Computed values

1. HfTaNbC₃ in P3m1, (11-20) biaxial strain, ε = +1.2%: PBEsol average volume per atom 12 Å³ per atom
2. Ru2Al7 in P-31m: PET-OMat-S (machine-learned potential) frequency of the lowest Γ-point optical mode (negative values denote imaginary frequencies) 134.2 cm⁻¹